Task: estimate the r²SCAN+rVV10 result for Hf3S5 (space group P-1).
Answer: heat of formation -1.80 eV per atom

Task: estimate the r²SCAN+rVV10 result for Cu2SnTaTe5 (space group P21/m, no. 11).
Answer: V/N 27.1 Å³/atom

Q: What does r²SCAN+U give for ZnFeInO4 (space group P21/c)?
A: The heat of formation is -1.78 eV per atom.

Task: estimate the DFT-r2SCAN result for HfRuPo (space group F-43m, no. 216).
Answer: shear modulus of elasticity 50 GPa and E 134 GPa